## amorphous SiO2 with 4.1 OH per nm², reaction O-H* + Ru(PhEt)(Et-chd) → O-Ru(PhEt)(Et-chd·H)* (Ru(PhEt)(Et-chd) = (1-ethyl-1,4-cyclohexadiene)(ethylbenzene)ruthenium) at a full inhibitor layer of trimethoxy(propyl)silane (bound by Si(nPr)(OMe)3 + H* → SiC5H13O2* + CH4O; 2.8 per nm²), less one molecule per cell,, 1.45 nm² cell, gas at 10 Pa
transition-state theory on optB88-vdW//r2SCAN+rVV10 results
remark: not checked against measurements; from a constrained structure, not a true saddle; one patch of a glass that a learned potential made; the product can fall back, so it assumes a further step that takes 1 s; the slab has a lower form; with estimated vibrations
log10(r_net / s⁻¹) per site at 150 °C, competing reactions neglected: -14.5
log10(r_net / s⁻¹) per site at 250 °C, competing reactions neglected: -13.6
log10(r_net / s⁻¹) per site at 350 °C, competing reactions neglected: -14.0